Calculated properties

## Ni$_2$Fe in No. 63
GGA-PBEsol results
remark: doubtful: it includes the strain energy of another functional's geometry
energy per atom referenced to the I4/mmm atomic arrangement: -14.13 meV atom⁻¹

## NaLuSSe in No. 109
GGA-PBE results
unit-cell edge length a: 5.612 Å
c: 11.71 Å
density: 5.565 g/cm3
average distance from each atom to its closest neighbor: 2.732 Å
distance from sulfur to the closest atom in its first coordination shell: 2.657 Å
distance from sulfur to the furthest atom in its first coordination sphere: 3.000 Å

## W$_3$NbS$_3$Se$_5$ in No. 6, +1.2% (001) biaxial strain
LDA results
computed E$_g$: 0.00 eV

## CoCsPO$_4$ in No. 4
r²SCAN results
maximum local spin moment: 2.670 Bohr magnetons

## tetragonal hafnium(IV) oxide, -3% (001) biaxial strain
GGA-PBE results
computed E$_g$: 4.69 eV
expt.: unstrained HfO2 (phase not stated): band gap = 5.8 eV (approximate value)

## PtMn$_3$ in No. 115, -1.5% (001) biaxial strain
r²SCAN results
magnetic moment: 0.00 μ_B/atom

## ZnCdMg$_2$O$_4$ in No. 123
LDA results
remark: doubtful: the gap is so narrow that the bands may be crossed or inverted
computed E$_g$: 0.12 eV

## B2 RuTi, -2.4% (001) biaxial strain
r²SCAN results
average DOS within approximately ±0.2 eV of the Fermi level: 0.231 states/eV per atom
mean magnitude of the group velocity on the Fermi surface: 7.592 10⁵ m/s
strain energy: 29.17 meV atom⁻¹
half-trace of the in-plane stress tensor (compression negative): -13.16 GPa

## NiRu$_3$GeSi$_3$ in No. 6
r²SCAN results
⟨d$_{NN}$⟩ (Ru site, 10-fold coordination): 2.635 Å

## Ge5Si in P3m1
PET-MAD-S 1.6 (machine-learned potential) results
cell volume per atom: 22.4 Å3/atom

## NaHZnSiO4 in P212121
GGA-PBEsol results
average electron effective mass: 0.44 m0

## Al$_2$Ga$_2$InN$_5$ in No. 160, -0.8% (11$\bar{2}$0) biaxial strain
r²SCAN results
lattice strain perpendicular to the (11$\bar{2}$0) planes: 0.485 %